Simulation summary

Q: What does GGA-PBE give for the lithium tantalum niobium oxide Li2TaNbO6 (P4/m)?
A: The harmonic mean of the directional hole effective masses is 1.792 m₀.

Task: estimate the GGA-PBEsol result for CdCu3SnSiO8 (R3m) (-3% biaxial strain in the (0001) plane) (remark: doubtful: the gap is so narrow that the bands may be inverted).
Answer: conduction-band effective mass 1.84 m₀

Q: What does GGA-PBE give for the lithium copper chloride LiCuCl2 (R-3m) (at 9 GPa)?
A: The conduction-band effective mass is 0.40 m₀.

Q: What does SevenNet-0+D3(BJ) (machine-learned potential) give for the strontium zirconium tin oxide Sr2ZrSnO6 (C2/m)?
A: The V/N is 14 Å³ per atom.